Formula, Space group, Method, Remark, Energy per atom referenced to the P42/mnm atomic arrangement [meV per atom]
Bi2MgO6, No. 65, HSE, doubtful: it includes the strain energy of another functional's geometry, 57.63
Ru2VO6, P-421m, GGA-PBEsol, "doubtful: the cells may differ in a second way, such as a distortion that only some of them made, so their differences needn't come from the stated change", -25.21